{"formula": "zinc-blende GaP", "sg": "F-43m", "case": "Zn on Ga's site next to interstitial H, charge -1, spin 1/2, about Cs symmetry, nucleus: P with 1 H at 1.51 Å, 3 Ga at 2.34 to 2.58 Å and 1 Zn at 2.42 Å, 2.58 Å from the atom with the most spin", "xc": "HSE06", "remark": "this charge is never the stable one", "atomic spin population (Voronoi partitioning) [electrons]": 0.098, "s-orbital spin population in the atom's PAW sphere [electrons]": 0.016, "integrated p spin density inside the atomic PAW sphere [electrons]": -0.017, "d-orbital spin population in the atom's PAW sphere [electrons]": 0.042}
{"formula": "bare A face of GaAs(111) reconstructed with 2×2 periodicity", "case": "neutral Ge atom on Ga's site, 1.66 nm² surface cell", "xc": "r²SCAN+rVV10", "remark": "this method missed its lab check", "surface segregation energy from the fifth atomic layer (negative if favorable) [eV]": -0.35, "energy change on moving the solute from the fifth to the third atomic layer (negative if favourable) [eV]": -0.22}
{"formula": "the gas-phase ligand exchange Co(EtCp)2 + AlH3 → CoH(EtCp) + AlH2(EtCp)", "xc": "PBE0-D3(BJ)//ωB97X-D3(BJ)", "remark": "not checked against measurements", "doublet-path TS enthalpy at 298 K, elementary step 1 of 2, from separated reactants [kJ mol⁻¹]": 15.2}
{"formula": "interstitial N atom in the vicinity of the a-Al₂O₃/a-InGaZn₄O₇ interface", "case": "1.7 Å into amorphous InGaZn₄O₇ from interface 1, bonded to 1 Al + 2 O at charge +3 and to 1 O + 3 Zn at charge -1", "xc": "HISS", "remark": "one site in one model; the glass itself may hold the carrier; the same calculation in HSE06 missed its lab check", "thermodynamic transition level ε(0/-1) relative to the valence band maximum of amorphous InGaZn₄O₇ [eV]": 3.28}
{"formula": "3C-SiC", "sg": "F-43m", "case": "Ni on Si's site, 3C polytype, charge +1, spin 1/2, about C3v symmetry, nucleus: C with 3 Si at 1.88 Å and 1 Ni at 1.93 Å, 1.93 Å from the atom with the most spin", "xc": "PBEsol on HSE06 geometries", "carbon-13 contact hyperfine coupling [MHz]": 38.8, "¹³C anisotropic hyperfine parameter b (A∥ = a + 2b) [MHz]": 23.1, "atomic spin population (Voronoi partitioning) [electrons]": 0.238}
{"formula": "wurtzite gallium(III) nitride", "case": "Fe_Ga-Beᵢ pair, charge +1, spin 2, about Cs symmetry, nucleus: Be with 3 N at 1.65 to 1.77 Å, 1 Fe at 2.24 Å and 4 Ga at 2.27 to 2.61 Å, part of the defect, 2.24 Å from the atom with the most spin", "xc": "PBEsol on HSE06 geometries", "isotropic hyperfine coupling constant for ⁹Be [MHz]": 0.48, "⁹Be anisotropic hyperfine parameter b (A∥ = a + 2b) [MHz]": -0.74, "⁹Be nuclear quadrupolar coupling constant C_Q [MHz]": 1.63, "atomic spin population (Voronoi partitioning) [electrons]": -0.004}
{"formula": "diffusive transport of gallium along the Cu(111)/TiN(111) coincidence interface (TiN terminated by N)", "case": "commensurate 4:3 interface supercell, rotated 30°, TiN strained -2.4%/-2.4%", "xc": "PBEsol", "remark": "the same calculation in r2SCAN missed its lab check; an idealized interface", "energy of the segregated solute minus that at its most stable site in bulk Cu [eV]": 0.00}
{"formula": "one boron atom introduced into the amorphous WSi₂ structure", "case": "in one cell, at the highest saddle of the easiest endless path, with nearby atoms Si 1.96, Si 2.03, W 2.16, W 2.28, W 2.50 Å away, without zero-point energy", "xc": "PBEsol on rescaled r²SCAN geometries", "remark": "not checked against measurements; the glass itself settled at a site, which makes this unsure; for H in metallic glasses such barriers are mostly above the measured ones; a learned potential made the glass", "diffusion energy barrier [eV]": 1.59}
{"formula": "solid Ba(C5Me5)2(C4H13N3) (C4H13N3 has SMILES NCCNCCN)", "case": "type: molecular crystal, space group: C2/c, Z (primitive): 4, model: ordered (actual crystal disordered)", "xc": "r²SCAN+rVV10//rev-vdW-DF2", "remark": "the same calculation in rev-vdW-DF2 missed its lab check on differences between like compounds; melting and decomposition are ignored; a very soft mode may overstate the entropy and pressure", "log₁₀[p_vap(25 °C)/Pa]": -13.5, "log₁₀[p_vap(225 °C)/Pa]": -0.9, "log₁₀[p_vap(275 °C)/Pa]": 0.8, "log₁₀[p_vap(325 °C)/Pa]": 2.2, "T_sub at a vapor pressure of 1 Torr [K]": 595}
{"formula": "one Ta adatom on strained Cu(110) (ε_xx = ε_yy = +3%)", "xc": "transition-state theory on PBEsol with r²SCAN+rVV10's prefactor", "remark": "not checked against measurements; the adatom is metastable, as it's lower once it enters or rearranges the surface", "adatom hop rate per path along the second-easiest diffusion direction at 25 °C [s⁻¹]": 1.6e-21, "adatom hop rate per path along the second-easiest diffusion direction at 100 °C [s⁻¹]": 7.2e-15, "adatom hop rate per path along the second-easiest diffusion direction at 250 °C [s⁻¹]": 2.7e-07, "adatom hop rate per path along the second-easiest diffusion direction at 400 °C [s⁻¹]": 0.0044}
{"formula": "bare m-HfO₂(001) surface", "case": "F atom (in C4F4; bonded to C; F-C 1.30 Å) of reacted hexafluorobutadiene (split into C4F4 (on Hf and O) and 2 × F (on Hf)), surface coverage 0.95 nm⁻²", "xc": "PBEsol ΔSCF on r²SCAN+rVV10 geometries", "remark": "not checked against measurements; the surface is metastable, as it has a lower form; other products may be lower", "F 1s binding energy shift with respect to the F–C (1.31 Å) F of the free C₄F₆ molecule [eV]": -0.82}
{"formula": "ZrO2", "sg": "P42/nmc", "case": "interstitial Fe", "xc": "r²SCAN", "remark": "a lower state may be missing", "unpaired-spin count for q = -1": 1}
{"formula": "CH₃CH₂I(ads) → CH₃CHI(ads) + H(ads) on Mo(110) at a CH₂CHCHCH₂ precoverage of 1.8 nm⁻²", "case": "surface cell area 1.12 nm²", "xc": "RPBE//rev-vdW-DF2", "remark": "the layer has a lower arrangement that the search missed; any barrier to entering the layer is left out; only an estimate, as no saddle converged; a reactant or product has no intact minimum; further bonds break past the saddle", "energy of the activated complex relative to the reactant in the gas phase [eV]": 0.24}
{"formula": "AlP (F-43m) with Ge replacing 1.56% of the P atoms (3.8×10²⁰ cm⁻³)", "case": "periodic doping, neutral charge state, lattice vectors held at pristine r2SCAN values, 3m symmetry at the dopant, SOC off", "xc": "LAK on r²SCAN geometries", "remark": "not checked against measurements; another form is close in energy, and other methods may prefer it; the valence band edge is ill-defined", "energy of the lowest majority-spin VBM-derived level relative to the undoped VBM [eV]": -0.200, "spectral weight of the lowest level of the split valence band edge (majority spin) [%]": 8, "dopant-induced shift ΔE of the second-lowest sublevel of the majority-spin valence-band edge [eV]": -0.123, "2nd-lowest E_v sublevel spectral weight (majority spin) [%]": 36, "doping-induced shift of the third-lowest split valence-band-edge level (majority spin) [eV]": 0.111, "spectral weight of level 3 (third-lowest in energy) of the split valence band edge, majority spin [%]": 25}
{"formula": "(101) surface of α-cristobalite SiO₂ with a single-silanol density of 4.9 nm⁻²", "case": "Fe atom (in C8H17FeN2; bonded to 2 N, and to 2 O of the surface) of the adsorbed product of the step O-H* + Fe(iPr-amd)2 → O-Fe(iPr-amd)* + HiPr-amd (iPr-amd = N,N'-diisopropylacetamidinato), surface coverage 0.61 nm⁻²", "xc": "r²SCAN on r²SCAN+rVV10 geometries", "remark": "the product may have lower forms; less sure, as electrons probably drifted into a level that the hole pulls down", "net Bader charge of the core-ionized iron atom, core-hole charge included [e]": 1.39, "spin moment on the iron atom in the core-hole final state [μ_B]": 2.71, "gain in QTAIM electron population of the adsorbate due to the core hole (exaggerates the charge transfer)": 0.27}
{"formula": "monolayer of WSe2", "case": "one impact of a neutral 5 eV H atom, incident along the normal, on a line that passes 0.51 Å from Se at the top and 1.48 Å from W 1.7 Å below the top, slab at 0 K, depths below the host's highest atom, negative above it", "xc": "r²SCAN molecular dynamics", "remark": "one trajectory, not a mean", "substrate kinetic energy E_k at 71.1 fs [eV]": 0.09}
{"formula": "Si dangling bond bonded to two Si atoms and one Ge atom near the SiO₂/strained Si₀.₅Ge₀.₅(001) interface, Si₀.₅Ge₀.₅ at the in-plane lattice constant of Si", "case": "0.8 Å into the Si0.5Ge0.5 from interface 2, total charge 0, reaction: Si-H + NH3 → Si-NH2 + H2", "xc": "r²SCAN + transition-state theory with a kT/h prefactor", "remark": "one path at one site in one model; may include a change elsewhere in the stack; not checked against measurements", "lg(k_f/s⁻¹), ZPE-corrected, at 125 °C": 2.3, "lg(k_f/s⁻¹), ZPE-corrected, at 400 °C": 6.9, "log10 of the ZPE-corrected reverse rate constant in s⁻¹ at 125 °C": 0.0, "log10 of the ZPE-corrected reverse rate constant in s⁻¹ at 400 °C": 5.5}
{"formula": "non-crystalline Ga-Zn oxide of metal composition Ga:Zn = 5:1", "case": "Ga atom (neighbours O at 1.83, 1.84, 1.86 and 1.87 Å; nearest metal Ga at 3.06 Å; 2.59 Å from the defect) at interstitial H (charge 0; as unbonded H; nearest metals Zn at 2.4 Å, Ga at 2.6 Å, Ga at 2.7 Å, Ga at 2.7 Å and Ga at 2.8 Å)", "xc": "r²SCAN", "remark": "a learned potential made the glass; this form is never the stable one in HSE06", "s-orbital spin population in the atom's PAW sphere [electrons]": -0.002, "p component of the local spin magnetization in the PAW sphere [electrons]": -0.003, "d-orbital spin population in the atom's PAW sphere [electrons]": 0.001}
{"formula": "Al₀.₂₅Ga₀.₇₅N(0001)–Al₂O₃ interface structure", "case": "O atom (bonded to 3 Al at 1.74 to 1.79 Å; 2.9 Å from the defect's centre; 1.2 Å into the amorphous Al2O3 from the interface at the N face (000-1) of Al0.25Ga0.75N) at an N dangling bond (backed by three Al) with S in place of the N (charge 0; 0.7 Å into the Al0.25Ga0.75N from the interface at the N face (000-1) of Al0.25Ga0.75N) in a stack", "xc": "HSE06", "remark": "one small model of the interface; the glass has partly ordered", "IAO atomic charge of oxygen in the electronic ground state [e]": -0.91}
{"formula": "diamond cubic silicon", "sg": "#227", "case": "Ge_Si-Clᵢ pair, spin-polarized, total moment 0 μB at charge state +1 and 1 μB at charge state 0", "xc": "HSE06", "remark": "the pair isn't bound at some charges; depends on the cell's size; such energies were too low in their lab check", "vertical absorption energy for exciting an electron from the defect at charge 0 to the conduction band [eV]": 0.15, "classical (Franck-Condon) emission energy for radiative hole capture at charge 0 [eV]": 0.99, "vertical excitation energy from the VBM to the defect level, initial charge state +1 [eV]": 1.11}
{"formula": "the reaction AlH(Me-amd)* → Al(Me-amd)* + H* on Al-terminated NiAl(100)", "case": "Me-amd: N,N'-dimethylacetamidinate", "xc": "RPBE//rev-vdW-DF2", "forward barrier E_a,fwd, referenced to the adsorbed reactant [eV]": 0.88}
{"formula": "In_Hf point defect close to the interface of amorphous HfO₂ on amorphous In₃GaZn₂O₈", "case": "a-HfO₂ side of interface 2, 0.7 Å in, bonded to 8 O, E_F = E_VBM of amorphous In₃GaZn₂O₈, against elemental tetragonal In and hcp Hf", "xc": "HSE06", "remark": "one site in one model; a hybrid's energy for a metal is a doubtful reference; not checked against measurements", "E_form(q = 0) [eV]": 8.02, "E_form(q = -1) [eV]": 8.98}
{"formula": "clean MgO(100)", "case": "Ta atom (bonded to 5 Cl, and to O of the surface) of intact adsorbed TaCl5, surface coverage 0.71 nm⁻²", "xc": "r²SCAN on r²SCAN+rVV10 geometries", "remark": "a bond of the surface opens", "ground-state QTAIM charge of Ta [e]": 2.62}
{"formula": "bare tetragonal SrTiO3(001), TiO2-ended", "case": "etch step CHF3(g) → CHF2 (on 1 O and 1 Ti) + F (on 1 Ti) (CHF3 breaking its C-F bond), 1.21 nm² cell", "xc": "HSE06-D3(BJ)//r²SCAN+rVV10", "remark": "not checked against measurements", "energy of adsorption before the reaction step (negative if bound) [eV]": -0.56, "reaction energy from the separated reactants to the product [eV]": -2.29}
{"formula": "dinickel silicide (Ni₂Si)", "sg": "#62", "case": "point defect Arᵢ, most stable site, Ar takes a site of Si and pushes that atom out, Ar next to 9 Ni and 1 Si, host Si/Ni displaced off the lattice sites", "xc": "r²SCAN", "minimum Ar-Ni distance [Å]": 2.29, "minimum Ar-Si distance [Å]": 2.70, "off-centre distance of argon from the closest ideal silicon site (vacated) [Å]": 0.45, "off-centre distance of Ar from the nearest Ni vacancy site [Å]": 2.8}
{"formula": "WBr₂F₃ + HF → WBrF₄ + HBr TS (protolysis, gas phase)", "case": "S = 1/2 pathway", "xc": "ωB97X-D3(BJ)", "W···Br separation in the bond undergoing cleavage [Å]": 2.70, "MBO(W–Br) for the breaking bond": 0.49, "H···F separation in the bond undergoing cleavage [Å]": 1.31, "MBO(H–F) for the breaking bond": 0.28, "forming W–F bond length [Å]": 2.04, "Mayer bond order between the bond-forming W and F atoms": 0.60}
{"formula": "one Ga atom filling a single Si vacancy 2.6 Å beneath the Si/Ti-terminated (0001) facet of Ti₅Si₃", "xc": "BEEF-vdW on rescaled rev-vdW-DF2 geometries", "remark": "the same calculation in rev-vdW-DF2 missed its lab check on pure metals", "Ga-on-Si defect formation energy E_f (chemical potentials: gas-phase GaH₃ − 3/2 H₂ for Ga, elemental solid for Si) [eV]": -0.46, "solute segregation energy (zero at the corresponding site 5.1 Å deep, negative where this site is more stable) [eV]": -0.04}
{"formula": "interstitial H in amorphous In2O3 (in cells of 150 atoms)", "case": "realization no. 2 of the 150-atom cell", "xc": "HISS + transition-state theory with r²SCAN prefactors", "remark": "a learned potential made the glass; the activation energy is too high, to judge by measurements on In-Ga-Zn oxides", "log D (base 10, D in cm²/s) for the +1 charge state at 100 °C": -20.6, "log D (base 10, D in cm²/s) for the +1 charge state at 200 °C": -16.5, "log D (base 10, D in cm²/s) for the +1 charge state at 300 °C": -13.9, "log D (base 10, D in cm²/s) for the +1 charge state at 400 °C": -12.1}
{"formula": "Mg on Ga's site with added H near the interface of Si3N4 on the polar faces of GaN", "case": "3.2 Å into the GaN from interface 1, the Ga face, (0001), of GaN against Si3N4", "xc": "HISS", "remark": "one site in one model; shallow levels aren't counted; its depth differs with its charge", "q (E_VBM ≤ E_F ≤ E_CBM, GaN) [e]": 0.00}
{"formula": "a-In–Ga–Zn–O with cation ratio In:Ga:Zn = 1:4:1", "case": "In atom (bonded to 6 O; 3.37 Å from the defect) at an O vacancy holding one H (charge -1; as H on metal; the missing O was bonded to 1 In, 1 Ga and 2 Zn; nearest metals Zn at 1.9 Å, Zn at 2.0 Å, Ga at 2.2 Å, In at 2.2 Å and Ga at 3.4 Å)", "xc": "LAK on r²SCAN geometries", "remark": "such values missed their lab check, which had only other elements; a learned potential made the glass; metals trap two of the electrons, and in HSE06 such forms are almost never as stable as charge +1; includes a lasting rearrangement of the glass; the sign means little, as η is near 1", "C_Q (e²qQ/h) of ¹¹⁵In [MHz]": -243}
{"formula": "subsurface interstitial S under the Al/Ru-terminated RuAl(110) surface", "case": "1.3 S atoms/nm², most stable site up to 2.15 Å deep", "xc": "r²SCAN+rVV10 on rescaled rev-vdW-DF2 geometries", "remark": "the same calculation in rev-vdW-DF2 missed its lab check on pure metals; the slab may have a lower magnetic state; metastable, as a structure with a displaced host atom lies over 1 eV lower", "E_abs (S reference: H₂S(g) − H₂(g), exothermic if < 0) [eV]": 3.11, "energy difference ΔE with respect to S at the surface adsorption site [eV]": 5.39}
{"formula": "F-covered Si₀.₅Ge₀.₅(100) surface (2×1, 1 F on each dimer atom)", "case": "etch step F2(g) → F (on a further Ge and a further Ge) + F (on the site's own Ge), with the surface's Ge-Ge and Ge-F parted, and Ge-F formed (the first reaction of F2 near the Ge-Ge back bond of (*Ge)(*Si)GeF2; once the site has reacted with 1 F2), at a site with one Ge that starts bonded to F at 1.72, F at 1.78, Si at 2.40 and Ge at 2.43 Å, 1.22 nm² cell", "xc": "r²SCAN+rVV10", "remark": "not checked against measurements; one random arrangement of the alloy", "energy change on adsorption of the intact reactant (negative if bound) [eV]": -0.22, "reaction energy from separated reactants to product [eV]": -5.56}